Calculated properties

rock-salt TiC, (111) single crystal, in-plane transport perpendicular to [10-1], fully diffuse surface scattering (p = 0) by r2SCAN + a Boltzmann size-effect model (remark: not checked against measurements; its bulk resistivity comes from a calculation that missed its lab check) => line resistivity at 295 K (5 nm CD, aspect ratio 1) 60.9 μΩ cm, line resistivity at 295 K (10 nm CD, aspect ratio 1) 35.9 μΩ cm, line resistivity at 295 K (20 nm CD, aspect ratio 1) 23.4 μΩ cm
LaPd in Cmcm, averaged over orientations, single crystal with fully diffuse surfaces by r2SCAN + a Boltzmann size-effect model (remark: not checked against measurements; its bulk resistivity comes from a calculation that missed its lab check) => line resistivity at 295 K (5 nm CD, aspect ratio 1) 49.7 μΩ cm, line resistivity at 295 K (10 nm CD, aspect ratio 1) 36.2 μΩ cm, line resistivity at 295 K (20 nm CD, aspect ratio 1) 29.6 μΩ cm, line resistivity at 295 K (50 nm CD, aspect ratio 1) 25.9 μΩ cm
L12 Ir3Hf, monocrystalline, zero surface specularity, mean over crystallographic orientations by RPBE + a Boltzmann size-effect model (remark: not checked against measurements; its bulk resistivity comes from a calculation that missed its lab check) => line resistivity at 295 K (5 nm CD, aspect ratio 1) 29.6 μΩ cm, line resistivity at 295 K (10 nm CD, aspect ratio 1) 21.1 μΩ cm, line resistivity at 295 K (20 nm CD, aspect ratio 1) 16.7 μΩ cm, line resistivity at 295 K (50 nm CD, aspect ratio 1) 14.1 μΩ cm
delta-Ga3Ni5, top surface (111), transport along [1-10], monocrystalline, completely diffuse boundary scattering, cell chosen with a < b by r2SCAN + a Boltzmann size-effect model (remark: not checked against measurements; its bulk resistivity comes from a calculation that missed its lab check) => line resistivity at 295 K (5 nm CD, aspect ratio 1) 38.9 μΩ cm, line resistivity at 295 K (10 nm CD, aspect ratio 1) 26.3 μΩ cm, line resistivity at 295 K (20 nm CD, aspect ratio 1) 20.0 μΩ cm
AuCd-type PtMo, single-crystalline, (010) top surface, I ∥ [100], specularity parameter p = 0 at all surfaces by r2SCAN + a Boltzmann size-effect model (remark: not checked against measurements; its bulk resistivity comes from a calculation that missed its lab check) => line resistivity at 295 K (5 nm CD, aspect ratio 1) 26.8 μΩ cm, line resistivity at 295 K (10 nm CD, aspect ratio 1) 21.5 μΩ cm, line resistivity at 295 K (20 nm CD, aspect ratio 1) 18.7 μΩ cm
NiAs-type SnCu, single-crystalline, (10-11) top surface, I ∥ [-12-10], specularity parameter p = 0 at all surfaces by r2SCAN + a Boltzmann size-effect model (remark: not checked against measurements; its bulk resistivity comes from a calculation that missed its lab check) => line resistivity at 295 K (5 nm CD, aspect ratio 1) 24.7 μΩ cm, line resistivity at 295 K (10 nm CD, aspect ratio 1) 14.9 μΩ cm, line resistivity at 295 K (20 nm CD, aspect ratio 1) 9.98 μΩ cm
Mg2Cu in Fddd, (001) top surface, current in that plane and perpendicular to [110], single crystal with fully diffuse surfaces, with a the shortest axis and c the longest by r2SCAN + a Boltzmann size-effect model (remark: not checked against measurements; its bulk resistivity comes from a calculation that missed its lab check) => line resistivity at 295 K (5 nm CD, aspect ratio 1) 31.4 μΩ cm, line resistivity at 295 K (10 nm CD, aspect ratio 1) 18.5 μΩ cm, line resistivity at 295 K (20 nm CD, aspect ratio 1) 11.9 μΩ cm
intermetallic ScNi2In in #225, (110) single crystal, in-plane transport perpendicular to [1-10], fully diffuse surface scattering (p = 0) by r2SCAN + a Boltzmann size-effect model (remark: not checked against measurements; its bulk resistivity comes from a calculation that missed its lab check) => line resistivity at 295 K (5 nm CD, aspect ratio 1) 25.9 μΩ cm, line resistivity at 295 K (10 nm CD, aspect ratio 1) 20.5 μΩ cm, line resistivity at 295 K (20 nm CD, aspect ratio 1) 17.6 μΩ cm
C40 NbSi2, single-crystalline, (11-20) top surface, I ∥ [0001], specularity parameter p = 0 at all surfaces by r2SCAN + a Boltzmann size-effect model (remark: not checked against measurements; its bulk resistivity comes from a calculation that missed its lab check) => line resistivity at 295 K (5 nm CD, aspect ratio 1) 41.6 μΩ cm, line resistivity at 295 K (10 nm CD, aspect ratio 1) 30.7 μΩ cm, line resistivity at 295 K (20 nm CD, aspect ratio 1) 25.7 μΩ cm
LuNi2Si2 in I4/mmm, averaged over orientations, single crystal with fully diffuse surfaces by RPBE + a Boltzmann size-effect model (remark: not checked against measurements; its bulk resistivity comes from a calculation that missed its lab check) => line resistivity at 295 K (5 nm CD, aspect ratio 1) 39.6 μΩ cm, line resistivity at 295 K (10 nm CD, aspect ratio 1) 28.8 μΩ cm, line resistivity at 295 K (20 nm CD, aspect ratio 1) 23.3 μΩ cm, line resistivity at 295 K (50 nm CD, aspect ratio 1) 20.1 μΩ cm
B2 BeCu, (110) single crystal, in-plane transport perpendicular to [001], fully diffuse surface scattering (p = 0) by r2SCAN + a Boltzmann size-effect model (remark: not checked against measurements; its bulk resistivity comes from a calculation that missed its lab check) => line resistivity at 295 K (5 nm CD, aspect ratio 1) 17.7 μΩ cm, line resistivity at 295 K (10 nm CD, aspect ratio 1) 10.6 μΩ cm, line resistivity at 295 K (20 nm CD, aspect ratio 1) 7.03 μΩ cm
epsilon-SnCu3 in #59, orientation-averaged, single crystal, totally diffuse boundaries (p = 0), setting with a < b by RPBE + a Boltzmann size-effect model (remark: not checked against measurements; its bulk resistivity comes from a calculation that missed its lab check) => line resistivity at 295 K (5 nm CD, aspect ratio 1) 27.8 μΩ cm, line resistivity at 295 K (10 nm CD, aspect ratio 1) 17.5 μΩ cm, line resistivity at 295 K (20 nm CD, aspect ratio 1) 12.3 μΩ cm, line resistivity at 295 K (50 nm CD, aspect ratio 1) 9.23 μΩ cm
hexagonal PbPt, (11-20) single crystal, in-plane transport perpendicular to [0001], fully diffuse surface scattering (p = 0) by r2SCAN + a Boltzmann size-effect model (remark: not checked against measurements; its bulk resistivity comes from a calculation that missed its lab check) => line resistivity at 295 K (5 nm CD, aspect ratio 1) 30.7 μΩ cm, line resistivity at 295 K (10 nm CD, aspect ratio 1) 22.1 μΩ cm, line resistivity at 295 K (20 nm CD, aspect ratio 1) 17.7 μΩ cm
LuGa3 in Pm-3m, averaged over orientations, single crystal with fully diffuse surfaces by RPBE + a Boltzmann size-effect model (remark: not checked against measurements; its bulk resistivity comes from a calculation that missed its lab check) => line resistivity at 295 K (5 nm CD, aspect ratio 1) 33.0 μΩ cm, line resistivity at 295 K (10 nm CD, aspect ratio 1) 23.4 μΩ cm, line resistivity at 295 K (20 nm CD, aspect ratio 1) 18.6 μΩ cm, line resistivity at 295 K (50 nm CD, aspect ratio 1) 15.8 μΩ cm
epsilon-InAu3, top surface (001), transport within that plane at right angles to [100], monocrystalline, completely diffuse boundary scattering, cell chosen with a < b by r2SCAN + a Boltzmann size-effect model (remark: not checked against measurements; its bulk resistivity comes from a calculation that missed its lab check) => line resistivity at 295 K (5 nm CD, aspect ratio 1) 29.4 μΩ cm, line resistivity at 295 K (10 nm CD, aspect ratio 1) 20.7 μΩ cm, line resistivity at 295 K (20 nm CD, aspect ratio 1) 16.3 μΩ cm
AlB2-type ScB2, (10-11) single crystal, in-plane transport perpendicular to [-12-10], fully diffuse surface scattering (p = 0) by r2SCAN + a Boltzmann size-effect model (remark: not checked against measurements; its bulk resistivity comes from a calculation that missed its lab check) => line resistivity at 295 K (5 nm CD, aspect ratio 1) 31.5 μΩ cm, line resistivity at 295 K (10 nm CD, aspect ratio 1) 19.9 μΩ cm, line resistivity at 295 K (20 nm CD, aspect ratio 1) 14.1 μΩ cm